Simulation summary

At the r²SCAN+rVV10 level, the etch step (*O)2SiF2 + CF3(g) → (*O)SiF2(CF3) + *O• (CF3• breaking the Si-O back bond, from the Si side; once the site has reacted with 1 HF) on amorphous SiO₂ with 4.1 F/nm² (at a site where one Si atom starts bonded to F at 1.56, F at 1.57, O at 1.60, O at 1.60 Å, 1.45 nm² cell) (remark: one patch of a glass that a learned potential made; one site of one small amorphous model; the surface is metastable, as it has a lower form) shows a zero-point correction to the activation barrier from the adsorbed state of -0.06 eV, a zero-point contribution to the energy of the transition state above the separated reactants of -0.04 eV, a ΔZPE of adsorption before reaction of 0.02 eV and a ZPE(product) − ZPE(separated reactants) of -0.01 eV.

According to ωB97M(2) with measured sublimation enthalpies, the reaction W((CH3)3CN)2(N(CH3)2)2(g) + 6 O2(g) → W(s) + 12 CO(g) + 15 H2(g) + 2 N2(g) (remark: the same calculation in ωB97M-V missed its lab check) has a 298 K reaction enthalpy of -10.53 eV.

According to RPBE at r²SCAN's lattice, a N interstitial defect (Nᵢ) in beta-SiC (3C polytype, charge 0, C2v symmetry, local vibrational mode: the highest of 4, mainly a stretch of C-N) has an ω_harm of 1295 cm^-1.

According to GGA-PBEsol, Li/Hf co-doped rocksalt AlN with 4.17% Li and 8.33% Hf on the cation sites (stress-free, one quasi-random Al42Hf4Li2N48 cell) (remark: the same calculation in r2SCAN+rVV10 missed its lab check) has a ΔE vs. wurtzite (B4) of 146.3 meV per formula unit.

At the TASK on r²SCAN+rVV10 geometries level, a shorted capacitor of wurtzite Al0.67Sc0.33N (0001) on Pt(111) and under Hf-ended HfN(111) (8 cation planes thick, ordered alloy with zigzag chains of the rarer cation, fcc Pt and rock-salt HfN strained to fit the film, abrupt single-domain model, polarized away from the top interface) (remark: not checked against measurements) shows an out-of-plane electric field E_film (negative if opposed to the polarization P) of 9.0 MV/cm.

According to r²SCAN, a H interstitial defect (Hᵢ) in Ti₃SiC₂ [P6₃/mmc] (under 1 bar of H2, if no compound forms) (remark: not checked against measurements) has a base-10 logarithm of the solid solubility of hydrogen at 100 °C in atoms per matrix atom of -8.5, a base-10 logarithm of the solid solubility of hydrogen at 400 °C in atoms per matrix atom of -6.3 and a base-10 logarithm of the solid solubility of hydrogen at 800 °C in atoms per matrix atom of -5.2.

According to r²SCAN ΔSCF on r²SCAN+rVV10 geometries, a C atom (bonded to H and 2 C; one of 5 alike) of intact adsorbed SiPh(OMe)3 on a-Al₂O₃ with OH coverage of 7.2 nm⁻² (coverage 0.45 per nm²) (remark: its lab check passed, but had no case like this; one small patch, and a learned potential made the glass; the surface is metastable, as it has a lower form) has an EB(C 1s) (adsorbate-free surface E_vac = 0, calibrated to one experimental line) of 290.21 eV.

At the HSE06 on r²SCAN geometries level, an O atom (bonded to 3 Ga; 2.62 Å from the defect) at an O vacancy holding two H (charge 0; as two H on metals; the missing O was bonded to 3 Ga; nearest metals Ga at 1.7 Å, Ga at 2.1 Å, Ga at 2.9 Å, Ga at 3.2 Å and Ga at 3.5 Å) in Ga₂O₃ in the amorphous state (remark: such values missed their lab check; a learned potential made the glass) shows a ¹⁷O quadrupole coupling constant (C_Q) of 5.61 MHz.